Simulation summary

Si3GeSn2 (P3m1) (-3% biaxial strain in the (0001) plane) was studied in AM05, where its density of states within about 0.4 eV of the Fermi level equals 0.202 states/eV per atom. Rb<sub>2</sub>RuI<sub>6</sub> (Fm-3m, no. 225) was studied in r²SCAN, where its lattice constant a equals 11.32 Å, its density equals 4.737 g/cm³ and its mean distance to the nearest neighbour equals 2.996 Å. LuIn<sub>2</sub> (P6/mmm, no. 191) was studied in PET-MAD-S 1.6 (machine-learned potential), where its formation energy equals -0.39 eV per atom. Within PBEsol, Fe2PdPtTe8 (C2/m) (+2% biaxial strain in the (001) plane, other dimensions held) is found to have a longest distance from Te to its first shell of neighbours of 2.747 Å.